crystal & case & theory & remark & result \\
\hline
Al substituting for Mo at the coincidence interface of tetragonal MoSi2(110) with TiN(001) & one solute atom per 1.06 nm², matched at 6:12 surface cells, rotated by 1.7°, TiN strained by 2.7% and -3.8% & r²SCAN & not checked against measurements; an idealized interface, with no sites tried inside the TiN; a lower, rearranged form isn't counted & free-surface segregation energy (substitutional, bulk MoSi$_{2}$ reference, solute on the MoSi$_{2}$ fracture face, negative = binding) -3.23 eV \\
Mn substituting for Si at the coincidence interface of tetragonal MoSi2(110) with β-Si3N4(0001) & one solute atom per 0.53 nm², matched at 3:1 surface cells, rotated by 29.9°, Si3N4 strained by 3.1% and 2.8% & r²SCAN & not checked against measurements; an idealized interface, with no sites tried inside the Si3N4; the fracture surfaces are metastable; includes a transfer of charge that parted faces wouldn't have & E$_{seg}$^surf for solute left on Si$_{3}$N$_{4}$ after separation (reference: substitutional site in bulk MoSi$_{2}$, negative if bound) -1.20 eV \\